{"compound": "anatase TiO2 co-doped with 1 Al and 1 V on Ti sites per 16 formula units", "system": "lowest arrangement found, stress-free, space group Pm, the ideal anatase cell's axes a ≤ b, single domain at 0 K and fixed strain", "method": "PBEsol", "remark": "the same calculation in r2SCAN+rVV10 missed its lab check; the cell is polar, so this may be a frozen ferroelectric's response", "average static dielectric constant": 50.8, "static εr (E ∥ a)": 68.4, "static permittivity εb": 52.0, "static permittivity parallel to the c axis": 32.1}